DFT results

Within DFT-r2SCAN, the (0001) surface of GdAl3 [R-3m] (ending in Gd over 3 Al) is found to have a surface energy σ of 1.33 J/m2.
The (001) surface plane of Na₃BeAlSi₂O₈ [P2₁2₁2] (outermost layer BeO₂, subsurface 2 Na) was studied in DFT-r2SCAN, where its surface energy σ equals 1.55 J/m2.
The (100) surface plane of SrLaCrO₄ [I4mm] (outermost layer SrLaCrO₄, subsurface SrLaCrO₄) was studied in r²SCAN+U, where its surface energy σ equals 1.30 J/m2.
Within r²SCAN+rVV10, the (001) surface plane of Ba₄P₂O [I4/mmm] (outermost layer Ba, subsurface P) is found to have a surface energy σ of 0.54 J/m2.
Within DFT-r2SCAN, the (100) surface plane of Sr₅Co₂N₄ [P4/ncc] (outermost layer half a layer of Sr, subsurface SrN) is found to have a surface energy σ of 0.65 J/m2.
Within DFT-r2SCAN, the (101̄1) surface plane of Ba₂Cu₂IrO₆ [R3̄m] (outermost layer Cu, subsurface BaO₃) is found to have a surface energy σ of 0.78 J/m2.
Within DFT-r2SCAN, the (100) surface plane of Heusler ScPd₂Al [Fm3̄m] (outermost layer half a layer of Pd, subsurface ScAl) is found to have a surface energy σ of 1.75 J/m2.
Within DFT-r2SCAN, the (010) surface plane of La₂Fe₂S₅ [Cmc2₁] (outermost layer FeS₂, subsurface S) is found to have a surface energy σ of 0.50 J/m2.
The (110) surface plane of C1b MnPtSn (outermost layer MnPtSn, subsurface MnPtSn) was studied in DFT-r2SCAN, where its surface energy σ equals 1.18 J/m2.
The (0001) surface of 1T-TiSe2 [P-3m1] (ending in Se over Ti) was studied in r²SCAN+rVV10, where its surface energy σ equals 0.18 J/m2.
The (100) surface plane of Mg₂PN₃ [Cmc2₁] (outermost layer Mg, subsurface N) was studied in DFT-r2SCAN, where its surface energy σ equals 1.52 J/m2.
The (101̄0) surface plane of La₃FeInS₇ [P6₃] (outermost layer S, subsurface S and La) was studied in DFT-r2SCAN, where its surface energy σ equals 0.65 J/m2.
Within r²SCAN+rVV10, the (010) surface plane of C₆H₈Cl₂O₄Pb₂ [P2₁/c] (outermost layer Cl, subsurface Pb) is found to have a surface energy σ of 0.28 J/m2.
Within DFT-r2SCAN, the (100) surface plane of Mg₂TaN₃ [Cmc2₁] (outermost layer Mg, subsurface N) is found to have a surface energy σ of 1.33 J/m2.
Within DFT-r2SCAN, the (001) surface plane of Fe₂Ni [Cmcm] (outermost layer Fe₂Ni, subsurface Fe₂Ni) is found to have a surface energy σ of 2.46 J/m2.
The (110) surface plane of SrCu₂O₃ [Cmmm] (outermost layer half a layer of Sr, subsurface O) was studied in DFT-r2SCAN, where its surface energy σ equals 1.28 J/m2.
The (110) surface plane of SrSn₃Se₄ [Cmmm] (outermost layer half a layer of Sn, subsurface 2 Se) was studied in r²SCAN+rVV10, where its surface energy σ equals 0.34 J/m2.
The (100) surface plane of dilithium cuprate [C2/m] (outermost layer Li, subsurface O) was studied in DFT-r2SCAN, where its surface energy σ equals 0.86 J/m2.
Within r²SCAN+rVV10, the (0001) surface plane of PbSnTe₂ [R3̄m] (outermost layer half a layer of Sn, subsurface Te) is found to have a surface energy σ of 0.42 J/m2.
Within DFT-r2SCAN, the (100) surface plane of SrNb₈O₁₄ [Pbam] (outermost layer 3 O (out of 4 O), subsurface O (out of 4 O), 4 Nb, SrO₆, 4 Nb, 4 O and 4 O) is found to have a surface energy σ of 1.41 J/m2.
Within r²SCAN+rVV10, the (100) surface plane of ordered Mg₀.₂₅Hg₀.₇₅S [P4̄3m] (outermost layer half a layer of Hg, subsurface 2 S) is found to have a surface energy σ of 0.34 J/m2.
Within DFT-r2SCAN, the (100) surface plane of ullmannite-type PdSbS (outermost layer SbS, subsurface Pd) is found to have a surface energy σ of 0.49 J/m2.
Within r²SCAN+rVV10, the (110) surface plane of chalcopyrite CdSnSb₂ (outermost layer CdSnSb₂, subsurface CdSnSb₂) is found to have a surface energy σ of 0.56 J/m2.
Within DFT-r2SCAN, the (001) surface plane of BaW₂TeO₉ [P2₁] (outermost layer Ba, subsurface O) is found to have a surface energy σ of 0.52 J/m2.
Within DFT-r2SCAN, the (001) surface plane of chalcopyrite zinc tin diphosphide [I4̄2d] (outermost layer half a layer of P, subsurface ZnSn) is found to have a surface energy σ of 0.86 J/m2.
Within r²SCAN+rVV10, the (101) surface plane of C₆H₁₅NO₈ [P2₁] (outermost layer H (out of 3 H), subsurface HO, H, O, 2 H (out of 3 H) and N) is found to have a surface energy σ of 0.32 J/m2.
The (101) surface of ZrP2S6 [P42/m] (ending in 2 S over S) was studied in DFT-r2SCAN, where its surface energy σ equals 0.25 J/m2.
The (011) surface plane of silver metasilicate [P2₁2₁2₁] (outermost layer Ag, subsurface half a layer of Ag and O) was studied in DFT-r2SCAN, where its surface energy σ equals 0.72 J/m2.
Within r²SCAN+rVV10, the (201̄) surface plane of 1T''-vanadium(IV) telluride (outermost layer 2 Te, subsurface Te) is found to have a surface energy σ of 0.23 J/m2.
The (100) surface plane of CaMnSn [P4/nmm] (outermost layer CaMnSn, subsurface CaMnSn) was studied in DFT-r2SCAN, where its surface energy σ equals 1.02 J/m2.
Within DFT-r2SCAN, the (110) surface plane of thortveitite-type indium digermanate [C2/m] (outermost layer 2 O, subsurface In) is found to have a surface energy σ of 1.04 J/m2.
Within DFT-r2SCAN, the (010) surface plane of La₂ZnRhO₆ [P2₁/c] (outermost layer half a layer of O, subsurface half a layer of O, La, O, ZnRh, O, La, 2 O, 2 O and La) is found to have a surface energy σ of 1.34 J/m2.